First-principles data

Formula & Space group & Theory & Density [g/cm³] & Energy above competing phases [meV/atom] & Cohesive energy [eV/atom] \\
\hline
Rb$_2$MgCl$_4$ (rubidium magnesium chloride) & Pnma, orthorhombic & r²SCAN & 2.11 & 43 & 3.40 \\